Calculated properties

compound  system  functional  remark  result
alpha-Si3N4  Y incorporated on the Si sublattice (Y_Si), Wyckoff 6c, CN = 4 (N), d_avg = 1.74 Å  r²SCAN with HSE06 band edges  an unsure finite-size correction; the carriers may be the host's own; a charge may not be stable; less sure for a partly filled d or f shell; the host's gap may be too narrow; this method missed its lab check  ε(3-/-) − Ev 5.82 eV; Ec − ε(3-/-) 0.31 eV
aqueous cleavage of the Si-H bond of Si(OSiH3)(SiH3)2-H (a cluster model of silicon's native oxide) by HF with H3O⁺  1 M pre-complexed etchant, +3 explicit H2O, associative route  ωB97M-V/SMD//B3LYP-D4  this method missed its lab check  electronic energy of the product complex relative to the isolated reactants -101.9 kJ mol⁻¹
shorted MIM capacitor with a wurtzite GaN(0001) dielectric and Nb(110) electrodes  8 cation planes thick, bcc Nb strained to fit the film, single domain, at the interface that the polarization points away from  r²SCAN+rVV10  not checked against measurements; an electrode reconstructed; an interface reacted  net charge of the nearer electrode half by Bader partitioning, normalised to interface area 13.30 e/nm²; mean Bader charge on the outermost nitrogen atoms of the film -1.62 e
ferroelectric Pca2_1 HfO2(001) film sandwiched between Mo(110) electrodes under short-circuit conditions  8 cation planes thick, bcc Mo strained to fit the film, abrupt single-domain model, polarization counted from cubic fluorite, with 1 O added for each outermost cation at its top interface, polarized away from the top interface  PBEsol with a finer k-mesh on r²SCAN+rVV10 geometries  the same calculation in HSE06 missed its lab check  conduction-band offset from the electrode Fermi level (P away from the interface) 1.98 eV; electron barrier Φe at the interface with positive bound polarization charge 2.06 eV; φBp at the interface where P points from the electrode into the film 2.40 eV; hole Schottky barrier height with polarization pointing toward the interface 2.31 eV
adsorbed SiH4 on Ir(211) bearing 1.6 preadsorbed 1,1,1,5,5,5-hexafluoroacetylacetonate (hfac) groups per nm²  1.82 nm² cell, hfac: hexafluoroacetylacetonate  rev-vdW-DF2  it may split as it lands  q_ads (Bader) 0.03 e; ΔΦ_ads 0.04 eV; maximum harmonic vibrational wavenumber of the adsorbate 2192 cm^-1
aniline adsorbed on bare monoclinic ZrO2(001)  0.93 intact molecules per nm²  rev-vdW-DF2//r²SCAN+rVV10  the surface is metastable, as it has a lower form  adsorption energy, defined as E(adsorbate/surface) − E(surface) − E(free adsorbate) -1.35 eV
a C vacancy with added 2 H near the interface of nitrided SiO2 on the polar faces of 4H-SiC  3.8 Å into the 4H-SiC from interface 1, the Si face, (0001), of 4H-SiC against nitrided SiO2  r²SCAN  one site in one model; shallow levels aren't counted  lowest-formation-energy charge state with the Fermi level at the valence band edge of 4H-SiC 2 e; equilibrium charge state at EF = EC in 4H-SiC -2 e
a P vacancy near the interface of HfO2 on In-terminated InP(001)  2.0 Å into the InP from interface 2, the lower cation-terminated (001) face of InP against HfO2, at a site bonded to 4 In  HSE  one site in one model  spin-only total magnetic moment of the supercell, charge state +3 0.00 μB; closest In–In distance across the vacancy at charge +3 3.88 Å
ferroelectric Pca2_1 Hf0.5Zr0.5O2(001) film sandwiched between W(110) electrodes under short-circuit conditions  8 cation planes thick, ordered alloy, bcc W strained to fit the film, single domain, polarization counted from cubic fluorite, with Sn in place of all the outermost cations at its top interface, at the bottom electrode  PBEsol on r²SCAN+rVV10 geometries  the same calculation in r2SCAN+rVV10 missed its lab check; an interface reacted; includes any change in the interface's bonding  Φn(P away from electrode) − Φn(P toward electrode) -0.27 eV
gaseous Mo(CO)5(N2)  name: pentacarbonyl(dinitrogen)molybdenum  G0W0@ωB97X-D3(BJ)//ωB97X-D3(BJ)  not checked against measurements  electron binding energy of occupied level 13, numbered downward from the highest with degenerate levels taken together 19.1 eV; electron binding energy of occupied level 14, numbered downward from the highest with degenerate levels taken together 20.0 eV; electron binding energy of occupied level 15, numbered downward from the highest with degenerate levels taken together 34.6 eV; electron binding energy of occupied level 16, numbered downward from the highest with degenerate levels taken together 35.1 eV
hexagonal BN  B-on-N antisite defect (B_N), at the measured lattice, charge +1, spin 1/2, about C1 symmetry, nucleus: N with 3 B at 1.44 to 1.47 Å, 2.56 Å from the atom with the most spin  HSE  the state is in doubt  p-orbital spin population in the atom's PAW sphere 0.040 electrons
Si3H8* → SiH3SiHSiH3* + H* on Ru/Si-terminated CsCl-type RuSi(110) with 12.3 O/nm² preadsorbed  slab area 0.97 × 10⁻¹⁴ cm² per cell  optB88-vdW//rev-vdW-DF2  the same calculation in rev-vdW-DF2 missed its lab check on clean surfaces' barriers; the surface itself rearranges; the layer rearranges into a lower form than its reference; an adsorbed state may be short-lived; it may split as it lands; the layer has a lower arrangement that the search missed; the barrier may be too high, as the path starts above the reactants' lowest state; counts from the reactant's rearranged layer; the top may be too high, as its layer is in a higher form than the reactant's; the search may have missed a lower arrangement of the layer; may include a further rebuilding of the surface; a lower path, on which other bonds change too, may exist  activation energy from the adsorbed reactant 0.77 eV
sinoite (Si2N2O)  complex formed by Al incorporated on the Si sublattice and P incorporated on the Si sublattice (Al_Si–P_Si), energetically preferred configuration in each charge state  DD-r²SCAN  not checked against measurements  V_rel (q = 0) 1.5 Å^3; strain derivative of the formation energy in charge state 0 under tensile biaxial strain in the (001) plane -34 meV/%; slope of defect formation energy vs. axial tensile strain, uniaxial stress in the [100] direction, q = 0 -23 meV/%
reaction HCl* → Cl* + H* on Ni-terminated δ-Ni2Si(100) (axes b < a < c) precovered with 2.9 PF3 per nm²  slab area 1.05 × 10⁻¹⁴ cm² per cell  RPBE//rev-vdW-DF2  -  activation energy from the adsorbed reactant 0.09 eV; reverse reaction barrier with respect to separately adsorbed products 1.09 eV
AlN  complex formed by Be incorporated on the Al sublattice and Sc incorporated on the Al sublattice (Be_Al–Sc_Al), charge 0, spin 1/2, about C1 symmetry, nucleus: Al with 4 N at 1.87 to 1.90 Å, 1.88 Å from the atom with the most spin, the higher in isotropic coupling's size of 2 such  HSE  the isotropic part lacks core polarization  principal ²⁷Al hyperfine coupling of smallest magnitude -25.6 MHz; intermediate-magnitude principal value of the ²⁷Al hyperfine tensor -28.4 MHz; aluminum-27 A-tensor principal value with the largest magnitude -29.2 MHz
amorphous oxide with a metal composition of In:Ga:Zn = 2:1:3  O atom (bonded to 1 Ga and 2 Zn; 3.86 Å from the defect) at interstitial H (charge -1; as H on metal; nearest metals Ga at 1.6 Å, In at 1.9 Å, Zn at 2.7 Å, Zn at 3.0 Å and Ga at 3.2 Å)  HSE06 on r²SCAN geometries  such values missed their lab check; a learned potential made the glass; usually not the lowest form at this charge  electric quadrupole coupling constant C_Q of the O-17 nucleus 3.70 MHz